First-principles data

With r²SCAN, we obtain for CaMgO2 [Pmmn] a r2SCAN E_g w/o SOC of 5.08 eV.

Calculations on HgAcIO6 [P312] with r²SCAN yield an EFG tensor eigenvalue V_zz for O of 13.7 ×10²¹ V/m², an asymmetry parameter of the electric field gradient at O of 0.47, a magnitude of C_Q(O) of 8.50 MHz and a maximum oxygen nuclear quadrupole resonance (NQR) frequency of 2.45 MHz.